Simulation summary

Task: estimate the r2SCAN result for KLiSeO$_3$·2H$_2$O (P1).
Answer: EFG V$_{zz}$ (K) 1.75 ×10²¹ V/m², η$_Q$(K) 0.70, magnitude of the K quadrupole coupling constant 2.55 MHz, maximum potassium nuclear quadrupole resonance (NQR) frequency 1.37 MHz, EFG V$_{zz}$ (Li) 0.082 ×10²¹ V/m² and η$_Q$(Li) 0.63

Task: estimate the r2SCAN+rVV10 result for ThS$_3$ (Cmcm).
Answer: m$_e$* 0.84 m_e

Task: estimate the r2SCAN+rVV10 result for ZnSr$_2$Te$_3$ (Pnma).
Answer: m$_e$*[010] 0.16 m_e, electron m* (∥ a) 0.84 m_e and effective mass of electrons along the crystallographic c axis 1.6 m_e

Q: What does r2SCAN give for CuLaSrS$_3$ (Cmcm)?
A: The distance to the convex hull is 33 meV atom⁻¹, the atomization energy per atom is 5.03 eV per atom and the density is 4.49 g/cm³.

Task: estimate the r2SCAN shifted to the HSE06 gap result for AlGdCO (R$\bar{3}$m).
Answer: long-wavelength refractive index 2.83, clamped-ion dielectric permittivity ε(∞) 8.00, real part of the complex refractive index at 589 nm 3.06, long-wavelength birefringence 0.277, birefringence at 589 nm 0.299 and direct absorption onset at α = 1 μm⁻¹ 1.33 eV

Task: estimate the r2SCAN result for InAg$_4$Sc (P6/mmm).
Answer: smallest silver–silver separation d$_{min}$ 2.72 Å and Sc–In nearest-neighbor distance 2.99 Å

Task: estimate the r2SCAN result for KMo2SbO8 (P-1).
Answer: hole effective mass m$_h$* at 5° to the [101] axis 0.50 m_e, m$_h$* (22° from a) 4.8 m_e and effective mass of holes at 3° to the ac-plane normal 24 m_e

Q: What does r2SCAN + SOC give for C$_3$H$_{10}$N$_{10}$O (P$\bar{1}$)?
A: The spin splitting ΔE$_{VB}$ is 0.00 meV, the coefficient α of the SOC-induced valence-band spin splitting is 0.00 eV Å, the CB spin splitting is 0.00 meV and the spin-splitting strength α in the conduction band is 0.00 eV Å.

Q: What does r2SCAN shifted to the HSE06 gap give for Ca$_4$N$_2$S (Cmcm)?
A: The refractive index along the a axis at 589 nm is 2.70, the refractive index for 589 nm light polarised parallel to the b-axis is 2.52 and the real part of the refractive index for E ∥ c at 589 nm is 2.61.

Q: What does r2SCAN give for ZrGa (I41/amd)?
A: The N(E$_F$) is 0.47 per eV per atom.

Q: What does r2SCAN give for Zr2CuAl (P4/mmm)?
A: The EFG V$_{zz}$ (Zr) is 0.20 ×10²¹ V/m², the η$_Q$(Zr) is 0.00, the magnitude of the Zr quadrupole coupling constant is 0.837 MHz, the maximum zirconium nuclear quadrupole resonance (NQR) frequency is 0.251 MHz, the EFG V$_{zz}$ (Cu) is -0.43 ×10²¹ V/m² and the η$_Q$(Cu) is 0.00.

Task: estimate the r2SCAN+rVV10 result for C$_7$H$_3$F$_3$O$_2$ (P2$_1$/c).
Answer: m$_e$* 5.00 m_e

Q: What does r2SCAN give for GaPO3S (P1)?
A: The band gap pressure coefficient is 39.3 meV/GPa, the calculated volume deformation potential of the band gap a$_V$ is -1.07 eV, the calculated dE_g^dir/d ln V is -2.71 eV and the bulk modulus (K) is 27.3 GPa.

Task: estimate the r2SCAN result for AlRuNiCr (F$\bar{4}$3m).
Answer: μ_0M_s 0.69 T and spin polarization at the Fermi level 100 %

Task: estimate the r2SCAN result for Bi$_2$SnPt$_3$ (Cmcm).
Answer: average interband ε₂ between 800 and 2500 nm 65

Task: estimate the r2SCAN result for Zn$_4$FeTi$_5$ (P4/mmm).
Answer: calculated energy band gap 0.0 eV